Calculated properties

| crystal | space group | case | functional | result | experimental value |
|---|---|---|---|---|---|
| In5GaP6 | P3m1 | - | r²SCAN | mean electron effective mass 0.11 electron masses | - |
| Mo6AgNi | Pm-3 | - | GGA-PBEsol | volume 15 Å³ per atom | - |
| cooperite (PtS) | - | -1.6% (110) biaxial strain | PET-OMat-S (machine-learned potential) | lowest optical phonon at the zone centre (negative if imaginary) 104.6 cm⁻¹ | - |
| O3 Y2 | #60 | - | GGA-PBEsol | static dielectric constant 19 | O3 Y2 (cubic, Ia-3): static permittivity = 15 |